{"compound": "In1 S1", "system": "ultrathin sheet, uniaxial Δa/a0 = +2.4% at fixed transverse dimensions, with a the shortest lattice vector", "method": "CHGNet 0.3.0 (machine-learned potential)", "energy relative to the unstrained cell [meV/atom]": 1.726, "uniaxial stress, positive in tension [N/m]": 0.650}
{"compound": "fcc Sn", "method": "LAK", "remark": "doubtful", "mean Fermi velocity [10⁵ m/s]": 15.23}